PET-MAD-S 1.6 (machine-learned potential) run on Ba2SrCd6N6 (P-31m) finished: speed of sound (shear waves, polycrystal) = 2.659 km/s, θD^el = 339.0 K
WC run on Cd4SSe2Te (R3m), neutral Cd vacancy (next to 3 S and 1 Se), 32-atom cell finished: computed largest eigenvalue gap in the neighborhood of the Fermi level = 0.520 eV, computed energy separation between the highest filled and lowest empty states = 0.000 eV
HSE06 run on ZnHg2SeTe2 (C2) finished: average volume per atom = 30 Å^3/atom
HSE06 run on IrAl6Si2 (P-62m), (10-10)-oriented surface, d_slab = 17.3 Å (remark: doubtful) finished: work function φ = 3.7 eV
HSE06 run on GaAl4P4As (Cm), (010) surface, 7.8 Å film finished: ionisation energy = 6.1 eV
r2SCAN+rVV10 run on Rh7Ni2 (P-31m) finished: E_form = 0.0 eV per atom
r²SCAN run on TiNbMo2N4 (P-6m2), (11-20)-oriented surface, d_slab = 5.7 Å finished: work function φ = 3.6 eV
r²SCAN run on orthorhombic Ba2SiO4 (Pnma), niobium on the silicon site, substitution level 1/4 finished: lattice parameter a = 7.533 angstrom, lattice constant b = 5.869 angstrom, lattice parameter c = 10.60 angstrom, mean dopant–neighbour distance over the 4 closest atoms = 1.896 angstrom, change in average atomic volume = 4.650 %